Computed values

K2RuOsO2Cl8 (P-1) by DFT (LDA) (remark: doubtful: it includes the strain energy of another functional's geometry) → enthalpy of mixing ΔH$_{mix}$ from the C2/m end members KOsOCl$_4$ and KRuOCl$_4$ -7.535 meV per atom